Calculated properties

AgB3O5 [#33] by r2SCAN -> largest thickness-shear coupling k² 2.3 %, maximum effective transverse piezoelectric coefficient e31,f 0.65 C/m2, (e31,f²/ε)_max 6.0 GPa
ScTaIr2Sb2 [Pmn21] by r2SCAN (remark: without LO-TO splitting) -> ω_max(Γ) 271 cm-1